Crystal & Symmetry & System & Method & Remark & Specific surface energy [J/m²] \\
\hline
CaCoN & P42/mmc, no. 131 & (1 0 1) face & r²SCAN & - & 1.4 \\
Ba12CoHf10O36Ta & R3m, no. 160 & (0001) face, NM calculation & r2SCAN+rVV10 & may be polar & 1.9 \\